First-principles data

G0W0 with spin-orbit coupling gives Sr2La2MgTi3O12 [P1] a calculated band gap of 4.05 eV.
DFT-HSE06 gives Zn3BeS4 [I-42m] a calculated band gap of 3.92 eV.
r2SCAN+rVV10 gives wolframite-type VInO₄ [No. 13] a calculated band gap of 1.99 eV.
r2SCAN+rVV10 predicts that hemimorphite (Zn₄Si₂O₇(OH)₂·H₂O) has a calculated band gap of 3.77 eV.
DFT-HSE06 gives trigonal Cu₂PbSiS₄ [No. 154] a calculated band gap of 2.31 eV. As measured, Cu2PbSiS4 (α, trigonal) has a band gap of 1.69 eV.
G0W0 with spin-orbit coupling predicts that cristobalite-type BAsO₄ has a calculated band gap of 8.30 eV.
DFT-HSE06 predicts that tetragonal SnMgCu₂Te₄ [No. 121] has a calculated band gap of 0.93 eV.
DD-RSH-CAM with spin-orbit coupling predicts that monoclinic ZnAs₂ has a calculated band gap of 0.93 eV. Measurements on ZnAs2 (P21/c) find a band gap of 0.92 eV.
DFT-HSE06 predicts that Ag2GaBS4 [I-4] has a calculated band gap of 2.79 eV.
DFT-HSE06 predicts that rhombohedral WCdMg₂O₆ [No. 146] has a calculated band gap of 4.24 eV.
DFT-r2SCAN predicts that K3GaTe3 [P21/c] has a calculated band gap of 2.01 eV.
DD-r2SCANH with spin-orbit coupling gives hexagonal ZnMg₈N₆ [No. 193] a calculated band gap of 2.80 eV.
HSEsol gives orthorhombic Zn₂CdMg₂Se₅ [No. 44] a calculated band gap of 2.35 eV.
DFT-HSE06 gives rhombohedral Hf₇Sr₂O₁₆ [No. 148] a calculated band gap of 6.15 eV.
DFT-HSE06 predicts that Er2TeO6 [P42/mnm] (remark: 4f levels left out) has a calculated band gap of 4.69 eV.
DFT-HSE06 predicts that monoclinic Zn₂CdMgO₄ [No. 7] has a calculated band gap of 2.60 eV.